DFT results

* Hf₂V₄C₅ in R3̄m, No. 166, on the lattice of Al4Hf2C5: PBEsol density of states within about 0.4 eV of the Fermi energy 0.496 states/eV per atom
* PtTi₃Si₄ in P2₁/m, No. 11, -1.2% uniaxial strain along [100]: PBEsol density of states within about 0.4 eV of the Fermi energy 0.515 states/eV per atom